Calculated properties

We ran HSE06 on interstitial C near the interface of Al2O3 on 4H-SiC(0001) (4.0 Å into the amorphous Al2O3 from interface 2, the C face, (000-1), of 4H-SiC against Al2O3, bonded to 1 Al + 2 O at charge +2, bonded to 5 Al at charge -4) (remark: one site in one model; the glass itself may hold the carrier; includes a wider rearrangement of the stack; the defect moves or rebonds away from this site; its depth differs with its charge; this method missed its lab check; includes rebonding) and found that its Franck–Condon level for -3 → -4 above the valence band top of 4H-SiC is 4.18 eV, its lattice relaxation energy following the vertical -3 → -4 transition is 1.40 eV, its Franck–Condon level for -4 → -3 above the valence band top of 4H-SiC is 0.89 eV, its lattice relaxation energy following the vertical -4 → -3 transition is 1.89 eV and its mass-weighted distortion ΔQ (-3/-4) is 11.9 amu^½ Å. When a tetragonal P4mm PbZr0.5Ti0.5O3(001) ferroelectric capacitor with V(001) electrodes under short-circuit boundary conditions (16 cation planes thick, ending in (Zr,Ti)O2 below and PbO above, ordered alloy, bcc V strained to fit the film, single domain, polarized toward the top interface, planes counted from the interface that the polarization points away from) is calculated with r2SCAN+rVV10 (remark: not checked against measurements; the electrode is strained by up to 5.3%), the layer-averaged cation Bader charge (cation layer 1) is 2.32 e, the layer-averaged cation Bader charge (cation layer 2) is 1.39 e, the layer-averaged cation Bader charge (cation layer 3) is 2.45 e, the layer-averaged cation Bader charge (cation layer 4) is 1.40 e, the layer-averaged cation Bader charge (cation layer 5) is 2.45 e and the layer-averaged cation Bader charge (cation layer 6) is 1.40 e. We ran PBEsol on HSE06 geometries on a nearest-neighbor Cu_i–Zr_Si pair in alpha-quartz SiO2 (charge +2, spin 1/2, about C1 symmetry, nucleus: Zr with 4 O at 1.88 to 2.06 Å, part of the defect, 3.0 Å from the atom with the most spin) (remark: hardly checked against measurements for such a metal; the isotropic part is numerically unsure by about 3 MHz; the isotropic part lacks core polarization) and found that its ⁹¹Zr Fermi contact term A_iso is 5.53 MHz. We ran HSE06 on interstitial C in Zn2SnO4 (P4122) (remark: a further charge may be stable; a lower state may be missing; this method missed its lab check) and found that its upper limit of the stable charge-state range is 4 e and its lower end of the stable charge-state range is 0.00 e. When gaseous FeCl2(CO)2 (name: dicarbonyldichloroiron) is calculated with G0W0@ωB97X-D3(BJ)//ωB97X-D3(BJ) (remark: not checked against measurements), the electron binding energy of occupied level 1, numbered downward from the highest with degenerate levels taken together is 9.2 eV, the electron binding energy of occupied level 2, numbered downward from the highest with degenerate levels taken together is 10.4 eV, the electron binding energy of occupied level 3, numbered downward from the highest with degenerate levels taken together is 10.7 eV, the electron binding energy of occupied level 4, numbered downward from the highest with degenerate levels taken together is 10.9 eV, the electron binding energy of occupied level 5, numbered downward from the highest with degenerate levels taken together is 11.1 eV and the electron binding energy of occupied level 6, numbered downward from the highest with degenerate levels taken together is 11.1 eV. When a nearest-neighbor Ta_Hf–N_O pair in baddeleyite-type HfO2 (on the O site with 3 Hf neighbours at a mean 2.08 Å, net spin 1 μB at charge +3 and 0 μB at charge +2, in a metastable form at charge +3) is calculated with DD-r2SCAN (remark: one charge is never the lowest (negative U); the pair isn't bound at some charges; such values missed their lab check), the Franck–Condon energy E_FC in final charge state +3, from the ground-state geometry of initial charge state +2 is 1.36 eV, the Huang–Rhys factor in charge state +3, starting from the geometry of charge state +2 is 34, the effective vibrational quantum ħΩ at charge +3 along the generalized coordinate Q between charge states +3 and +2 is 35 meV, the Franck–Condon energy E_FC in final charge state +2, from the ground-state geometry of initial charge state +3 is 1.39 eV, the Huang–Rhys factor in charge state +2, starting from the geometry of charge state +3 is 34 and the effective vibrational quantum ħΩ at charge +2 along the generalized coordinate Q between charge states +3 and +2 is 36 meV. We ran G0W0@ωB97X-D3(BJ)//ωB97X-D3(BJ) on gaseous Co(acac)3 (name: tris(acetylacetonato)cobalt) (remark: not checked against measurements) and found that its electron binding energy of occupied level 7, numbered downward from the highest with degenerate levels taken together is 10.7 eV, its electron binding energy of occupied level 8, numbered downward from the highest with degenerate levels taken together is 10.9 eV, its electron binding energy of occupied level 9, numbered downward from the highest with degenerate levels taken together is 11.8 eV, its electron binding energy of occupied level 10, numbered downward from the highest with degenerate levels taken together is 12.3 eV, its electron binding energy of occupied level 11, numbered downward from the highest with degenerate levels taken together is 12.7 eV and its electron binding energy of occupied level 12, numbered downward from the highest with degenerate levels taken together is 12.7 eV. When PH2 on the Al/Cu-terminated (101) facet of the θ phase of CuAl2 is calculated with rev-vdW-DF2, the adsorbate net charge from Bader charge analysis is -0.55 e, the adsorption-induced work function shift Δφ for a surface area of 1.41 nm² per adsorbate is -0.22 eV and the wavenumber of the stiffest harmonic adsorbate mode is 2353 cm⁻¹. We ran r²SCAN on a Ga atom (bonded to 4 O; 3.60 Å from the defect) at an O vacancy with one H 2.3 Å away (charge -1; as H on metal; the missing O was bonded to 2 Ga and 1 Zn; the metals nearest to the vacant site are Ga at 1.6 Å, Ga at 1.8 Å, Zn at 2.5 Å, Zn at 2.9 Å and Zn at 3.3 Å) in amorphous Ga-Zn oxide (Ga:Zn = 1:5) (remark: not checked against measurements; a learned potential made the glass; metals trap two of the electrons, and in HSE06 such forms are almost never as stable as charge +1; without the cell's charged background, about 0.2 eV higher per unit of positive charge; with the core hole its sign may differ) and found that its initial-state Ga 1s core-level shift (CLS) from the mean Ga binding energy in the defect-free film is 0.03 eV and its ΔE_B(Ga 1s, initial state) with respect to the same site in the defect-free cell is 0.00 eV. When an added Mg atom (bonded to 7 O at 2.02 to 2.48 Å; 3.2 Å into the monoclinic HfO2(010) from the electrode's outer plane) at Mg on Hf's site (3.2 Å into the monoclinic HfO2(010) from the electrode's outer plane) in a stack of m-HfO2(010) between two Mo(110) contacts (5.6 extra O/nm²) is calculated with PBEsol ΔSCF on r2SCAN geometries (remark: atoms' shifts narrowly missed their lab check; one small model of the interface; the oxide's binding energies are probably too high), the Mg 2p BE (vs. E_F, calibrated to one measured line) is 49.61 eV. When a lone W adatom on the Cr-alloyed Ta(110) surface, with Cr in 25% of top-layer sites is calculated with transition-state theory on r2SCAN+rVV10 with PBEsol's prefactor (remark: not checked against measurements; the added element's arrangement is assumed), the site-to-site jump frequency per path along the easiest direction at 25 °C is 5e-17 s⁻¹, the site-to-site jump frequency per path along the easiest direction at 100 °C is 2.8e-11 s⁻¹, the site-to-site jump frequency per path along the easiest direction at 250 °C is 0.00010 s⁻¹ and the site-to-site jump frequency per path along the easiest direction at 400 °C is 0.44 s⁻¹. When an S atom (in CH3O3S; bonded to 3 O and C; accepting an H bond from O) of the adsorbed product of the step OH* + MeSO3H → O3SMe* + H2O on hydroxylated rutile SnO2(110), with 4.7 terminal OH and 4.7 bridging OH per nm² (coverage 0.78 per nm²) is calculated with PBEsol ΔSCF on r2SCAN+rVV10 geometries (remark: not checked against measurements; the product may have lower forms), the ΔBE(S 2p3/2) vs. S bonded to 3 O and C in CH3SO3H(g) is -1.45 eV. When MgZnO2(Pmc21):Nb_Mg 12.5%, 2.6×10²¹ cm⁻³ (ordered alloy, periodic array of neutral dopants, at the undoped r2SCAN lattice, no spin-orbit coupling) is calculated with TASK on r2SCAN geometries (remark: not checked against measurements), the electron–dopant coupling strength (RMS matrix element × cell volume, Δk = 0.96 Å⁻¹, 1.88 eV from the CB edge) is 29 eV Å³. We ran BEEF-vdW on rev-vdW-DF2 geometries on an ordered monolayer of the amine C12H27N (R-NH2 → RNH2*, R = dodecyl) on unmodified platinum (111) (4.28 molecules per nm², 2 per cell) (remark: this kind of calculation missed its lab check; such changes were mostly too negative) and found that its work function change upon coating is -3.35 eV. When the reaction Rh(Me-amd)(CO)2* → Rh(CO)2* + Me-amd* on Rh(111) precovered with 23.5 B per nm² (1.57 nm² cell, Me-amd: N,N'-dimethylacetamidinate) is calculated with harmonic transition-state theory on r2SCAN+rVV10//rev-vdW-DF2 (remark: the same calculation in rev-vdW-DF2 missed its lab check on clean surfaces' barriers; the surface itself rearranges; an adsorbed state may be short-lived; the layer has a lower arrangement that the search missed; the search may have missed a lower arrangement of the layer; DFT didn't follow the whole path; the slab's lower magnetic state isn't used; may be too fast, as any rise to the separated fragments isn't counted), the log10 k_f(200 °C) in s⁻¹ is 7.2, the log10 k_f(300 °C) in s⁻¹ is 8.4 and the log10 k_f(400 °C) in s⁻¹ is 9.2. We ran HSE06 at r2SCAN's lattice on Ga on Zn's site next to Na on Zn's site in wurtzite ZnO (P63mc) (charge 0, C1 symmetry, local vibrational mode: the highest of 3 found about its light atoms, mostly of atoms other than the defect's Na) (remark: its lab check passed, but had no case like this; the defect has a further local mode, which wasn't calculated) and found that its vibrational frequency in the harmonic approximation is 681 cm⁻¹. We ran LAK on r2SCAN geometries on a Zn atom (bonded to 4 O; 2.95 Å from the defect) at an O vacancy holding one H (charge +1; as H on metal; the missing O was bonded to 4 Zn; nearest metals Zn at 1.9 Å, Zn at 2.0 Å, Zn at 2.0 Å, Zn at 3.0 Å and Zn at 3.5 Å) in amorphous In-Zn oxide (In:Zn = 1:3) (remark: such values missed their lab check; a learned potential made the glass) and found that its C_Q(⁶⁷Zn) is 31.5 MHz. We ran r²SCAN on Cr on Si's site at the 30° Shockley partial in Si (Fd-3m) (Burgers vector 1/6⟨112⟩, line along ⟨110⟩, glide plane (111), core structure: glide set, with its core atoms paired along the line, one defect per 15.4 Å of line) (remark: this method missed its lab check) and found that its segregation energy from the bulk (charge state 0) to the dislocation core (charge state -1), Fermi level at mid-gap, sign chosen so that positive means attraction is 0.53 eV, its segregation energy to the dislocation for charge state 0, sign chosen so that positive means attraction is 0.49 eV and its segregation energy to the dislocation for charge state -1, sign chosen so that positive means attraction is 0.92 eV. We ran r²SCAN on a nearest-neighbor Si_Y–Al_Y pair in cubic Y2O3 (No. 206) (charge +1, C1 symmetry, atom: the defect's Al, with 5 O as neighbours) and found that its largest eigenvalue of the on-site force-constant matrix (all other atoms held fixed) is 19.9 eV/Å², its on-site force constant along the intermediate principal axis (all other atoms fixed) is 16.7 eV/Å² and its minimum principal value of the onsite force-constant tensor Φ_ii (all other atoms clamped) is 9.10 eV/Å². We ran r²SCAN on an O atom (bonded to 2 Ga and 2 Zn; 3.09 Å from the defect) at interstitial H (charge +1; as a hydroxyl; nearest metals Ga at 2.4 Å, Zn at 2.5 Å, Ga at 2.5 Å, Ga at 2.6 Å and Zn at 3.3 Å) in amorphous Ga-Zn oxide (Ga:Zn = 2:1) (remark: such values missed their lab check; a learned potential made the glass; the sign means little, as η is near 1) and found that its ¹⁷O quadrupolar coupling constant C_Q is 3.22 MHz and its EFG tensor asymmetry is 0.99. When GaMe3 adsorbed on hydroxylated tetragonal SrTiO3(001), SrO-ended, with 3.3 OH that bridge two Sr and 3.3 lattice OH per nm² (coverage 0.83 per nm², intact) is calculated with HSE06-D3//r2SCAN+rVV10 (remark: not checked against measurements; the real surface's reconstruction is left out; the surface is metastable, as it has a lower form; a bond of the surface opens), the E_slab+ads − E_slab − E_ads,free is -1.95 eV. We ran r2SCAN ΔSCF on r2SCAN+rVV10 geometries on an O atom (in ClH2OSi; bonded to H and Si; donating an H bond to O) of the adsorbed product of the step O-SiHCl2* + H2O → O-SiHCl(OH)* + HCl (earlier: SiHCl3 binds at O-H and loses Cl as HCl) on amorphous InGaZnO4 with a surface OH density of 6.9 nm⁻² (coverage 0.86 per nm²) (remark: its lab check passed, but had no case like this; one small patch, and a learned potential made the glass; the surface is metastable, as it has a lower form; the product may have lower forms) and found that its O 1s core-level binding energy (CLBE, from the surface's pre-adsorption vacuum level, aligned to one measured peak) is 536.67 eV, its binding energy offset of the oxygen 1s photoemission peak from the substrate's own peak is 2.12 eV, its initial-state part of BE(O 1s) − BE(substrate O 1s) is 0.14 eV and its final-state contribution to the O 1s core-level shift relative to the substrate peak is 1.98 eV. We ran r²SCAN on a nearest-neighbor Si_Ge–As_Ge pair in Ge-I (at the measured lattice, charge +1, C3v symmetry) and found that its mean bond length d_Si–Ge from the defect Si to its 3 nearest Ge atoms (64-atom host supercell, 1×1×1 k-mesh) is 2.412 Å and its total magnetic moment (spin contribution) is 0 μ_B. We ran ωB97M-V/SMD//B3LYP-D4 on the aqueous cleavage of the Si-Si bond of SiH(OH)-Si on an edge of a ten-atom cage cut from silicon and capped with H, as on a (100) face (a cluster model of silicon) by acid hydrolysis with H3O⁺ (3 further explicit waters, etchant at 1 mol/L, direct path with no adduct) (remark: this method missed its lab check; probably too high, as the hydronium must stay beside the bond) and found that its reactant complex (RC) electronic energy relative to infinitely separated reactants is -37.9 kJ/mol, its electronic energy of the first transition state relative to the separated reactants (Si-O forms, Si-Si breaks and H transfer) is 59.1 kJ/mol, its electronic energy ΔE of the intermediate (scissile bond broken, incoming group attached to the center) with respect to the free reactants is 55.1 kJ/mol, its E_el(TS2, 2 H transfers) − E_el(separated reactants) is 64.3 kJ/mol and its relative electronic energy of the product complex (separated reactants set to zero) is -93.3 kJ/mol.